First-principles data

When Ba2ThRuO6 [C2/m] is calculated with HSE06, the calculated VBM–CBM gap is 1.83 eV.
We ran HSE06 on Na2TlTiBr6 [P1] and found that its calculated VBM–CBM gap is 2.46 eV.
We ran HSE06 on AuLaOS [P21, monoclinic] and found that its calculated VBM–CBM gap is 3.23 eV.
When Cd2AgK3Cl9 [P-3m1, trigonal] is calculated with HSE06, the calculated VBM–CBM gap is 0.00 eV.
When AgB2AsO6 [C2/c, monoclinic] is calculated with HSE06, the calculated VBM–CBM gap is 3.41 eV.
We ran HSE06 on ScCu3Ba4O9 [Pm-3n, cubic] and found that its calculated VBM–CBM gap is 0.00 eV.
We ran r2SCAN on AlPtNi [I4mm, tetragonal] and found that its calculated VBM–CBM gap is 0.00 eV.
We ran HSE06 on InScRb2Te4 [I-42m, tetragonal] and found that its calculated VBM–CBM gap is 2.71 eV.